First-principles data

MACE-MPA-0 (machine-learned potential) run on W2MoSi6 (C2/m), (100) surface, 5.9 Å film finished: γ_surf = 2.28 J m⁻²
DFT (PBEsol) run on InAlN2 (R-3m), (11-20) surface, 4.6 Å film finished: γ_surf = 2.22 J m⁻²
DFT (PBEsol) run on HfN2V(11-20) surface (#187), slab thickness = 7.3 Å finished: γ_surf = 2.40 J m⁻²
DFT (PBE) run on ClNTi2(10-10) surface (#164), slab thickness = 10.5 Å (remark: doubtful: it includes the strain energy of another functional's geometry) finished: γ_surf = 0.34 J m⁻²
DFT (PBE) run on As4CdIn4S(11-20) surface (#160), slab thickness = 6.5 Å finished: γ_surf = 0.45 J m⁻²
MACE-MPA-0 (machine-learned potential) run on antifluorite magnesium plumbide(111) surface, slab thickness = 12.0 Å finished: γ_surf = 0.42 J m⁻²
PBE+D3(BJ) run on SnGeO4 (P21212), (010) surface, 5.1 Å film (remark: doubtful: it includes the strain energy of another functional's geometry) finished: γ_surf = 1.45 J m⁻²
DFT (PBEsol) run on Li2ZrN2 (lithium zirconium nitride) (#164), (10-11) slab, slab thickness = 5.0 Å finished: γ_surf = 1.39 J m⁻²